Compound, Symmetry, Method, Remark, Result
tetragonal AgAl2InTe4, "I-4, tetragonal", HSE, doubtful, calculated band gap 0.23 eV
rhombohedral HfLu2MgO6, "R3, rhombohedral", MS0, doubtful, hole mass (harmonic mean over directions) 1.386 m_e